Crystal & Space group & Theory & Remark & Result \\
\hline
Ca$_{2}$C$_{3}$ & I-43d, #220 & r²SCAN & - & theoretical bandgap energy 0.00 eV \\
BaScO2F & P4/mmm & r²SCAN & - & bulk modulus B 128 GPa \\
CaCo$_{2}$Si$_{2}$ & I4/mmm, #139 & r²SCAN & - & calculated density 4.83 g/cm³; energy relative to the most stable decomposition products -49 meV/atom; E$_{coh}$ per atom 4.71 eV atom⁻¹; electronic density of states at the Fermi level N(E$_{F}$) 0.32 per eV per atom \\
Ba8Ta14WTcO48 & P312 & r²SCAN, with HSE06's ε∞ & - & frequency of the highest optical mode at the Γ point (LO–TO splitting included) 798 cm⁻¹ \\
Li$_{7}$Sr$_{8}$Mg$_{2}$MnGa$_{8}$Al$_{14}$N$_{31}$ & P1, #1 & r²SCAN & the magnetic order is undecided & net magnetization 0.07 μB per atom \\
Hf$_{4}$Ge$_{2}$Si$_{4}$SbTe & Amm2, #38 & r²SCAN+rVV10 & - & Wulff-shape surface energy Σγ_hkl A$_{hkl}$/ΣA_hkl 1.03 J m-2; area fraction of the dominant facet family in the Wulff shape 52 %; flatness of the equilibrium crystal shape 2.56; elongation of the equilibrium crystal shape 1.08; degree of sphericity of the equilibrium crystal habit 0.80; 5 nm particle formation energy -0.421 eV atom⁻¹ \\
TaMo$_{7}$N$_{12}$ (130) surface & Cm, #8 & r²SCAN & - & surface energy γ 2.17 J m-2 \\
CoNiSn$_{3}$ (0001) surface & P3m1, #156 & r²SCAN & - & r2SCAN molecular adsorption energy of H$_{2}$S -0.09 eV \\
TiPd$_{3}$ (10-13) surface & P6$_{3}$/mmc, #194 & LDA & - & surface energy γ 2.23 J m-2 \\
Sc$_{7}$CrO$_{12}$ & C2/c, #15 & HSE06 & - & theoretical lowest direct bandgap 4.58 eV; calculated density 4.00 g/cm³; energy relative to the most stable decomposition products 12 meV/atom \\
MgIn$_{2}$S$_{4}$ (103) surface & I-42m, #121 & r²SCAN & - & valence band maximum below the vacuum level 6.84 eV \\
YBiV2O8 & I-4m2 & r²SCAN & - & V/N 13.8 Å^3/atom \\
YNi$_{4}$Sn & F-43m, #216 & r²SCAN & - & bulk modulus B 149 GPa \\
MgO & I4/mcm & r²SCAN0 & - & net magnetization 0.00 μB per atom \\
TaW$_{10}$Mo$_{3}$As & P4/nmm, #129 & r²SCAN & - & Wulff-shape surface energy Σγ_hkl A$_{hkl}$/ΣA_hkl 0.63 J m-2; area fraction of the dominant facet family in the Wulff shape 86 %; flatness of the equilibrium crystal shape 12.02; elongation of the equilibrium crystal shape 1; degree of sphericity of the equilibrium crystal habit 0.40 \\
Ag2MgSnSe4 & I-42m & r²SCAN+rVV10 & - & calculated density 5.19 g/cm³; energy relative to the most stable decomposition products 32 meV/atom; E$_{coh}$ per atom 3.35 eV atom⁻¹ \\